DFT results

When Sr4Ti3O10 (space group I4/mmm, no. 139) is calculated with r2SCAN, the ρ is 5.06 g/cm³, the formation energy with respect to competing phases is -1 meV/atom and the cohesive energy Ec is 6.32 eV atom⁻¹.